MgNi₃S₄ (P-43m) by DFT-r2SCAN → lattice parameter a 5.157 Å, density 3.978 g/cm³, average distance from each atom to its closest neighbor 2.273 Å, shortest Mg nearest-neighbour distance 2.325 Å, longest Mg bond length in the first coordination shell 2.579 Å
ScAg₃As₂O₈ (C2/m), +2% uniaxial strain parallel to [010] by DFT-r2SCAN → lattice parameter a 9.029 Å, unit-cell edge length b 5.850 Å, length of lattice vector c 7.168 Å, density 5.689 g/cm³, average distance from each atom to its closest neighbor 1.835 Å, shortest Sc nearest-neighbour distance 2.094 Å
W₂SO₅ (P4mm) by DFT-HSE06 → lattice parameter a 5.164 Å, density 5.197 g/cm³, average distance from each atom to its closest neighbor 1.862 Å, longest W bond length in the first coordination shell 2.103 Å
HfPtSSe₃ (P3m1), at p = 1.5 GPa by r2SCAN+D3(BJ) → lattice parameter a 3.676 Å, length of lattice vector c 11.25 Å, density 8.101 g/cm³, average distance from each atom to its closest neighbor 2.537 Å, shortest Se nearest-neighbour distance 2.497 Å, longest Se bond length in the first coordination shell 2.660 Å
Rb₂Po (I4/mmm) by DFT-r2SCAN → lattice parameter a 6.178 Å, length of lattice vector c 8.734 Å, density 3.785 g/cm³, average distance from each atom to its closest neighbor 3.783 Å, average distance d_avg from Rb to the 4 nearest atoms 3.783 Å
In₇As₂Sb₅ (R3m), -0.75% uniaxial strain parallel to [11-20] by DFT-PBEsol → lattice parameter a 4.531 Å, length of lattice vector c 77.62 Å, density 5.671 g/cm³, average distance from each atom to its closest neighbor 2.737 Å, shortest Sb nearest-neighbour distance 2.792 Å, longest Sb bond length in the first coordination shell 2.834 Å
Y₆C₃Se₂S (C2/m), +1.5% equibiaxial strain in (001) by DFT-r2SCAN → lattice parameter a 6.601 Å, unit-cell edge length b 11.43 Å, length of lattice vector c 6.808 Å, density 5.187 g/cm³, average distance from each atom to its closest neighbor 2.639 Å, shortest Se nearest-neighbour distance 2.913 Å
Ti3Mg2 (R-3m), -0.8% biaxial strain in the (0001) plane by DFT-r2SCAN → lattice parameter a 4.705 Å, length of lattice vector c 14.62 Å, density 3.416 g/cm³, average distance from each atom to its closest neighbor 2.874 Å, shortest Ti nearest-neighbour distance 2.865 Å, longest Ti bond length in the first coordination shell 2.982 Å